Calculated properties

At the DFT-LDA level, BiNaLi2 (#225) shows a calculated direct band gap of 0.713 eV.